DFT results

Calculations on a neutral vacant Nb site (VNb) in Nb$_2$Pd$_9$Sb [P4/mmm] (24-atom supercell, elemental reference states) with DFT-PBEsol yield an E$_f$ of 1.6 eV. Calculations on a neutral Nb vacancy in TiNbCSn [P-3m1] (32-atom cell, from the pure elements) with GAM (remark: doubtful: it includes the strain energy of another functional's geometry) yield an E$_f$ of 3.0 eV. Calculations on a neutral vacant N site (VN) (site 1 of 2) in Hf$_2$Nb$_2$CN$_2$ [Imm2] (35-atom supercell, elemental reference states) with DFT-HSE06 (remark: doubtful: it includes the strain energy of another functional's geometry) yield an E$_f$ of 2.6 eV. Calculations on a neutral vacant Si site (VSi) (4-fold site) in Ca$_2$Cu$_4$ZnSi$_3$ [P$\bar{4}$m2] (30-atom supercell, elemental reference states) with DFT-PBEsol yield an E$_f$ of 2.1 eV.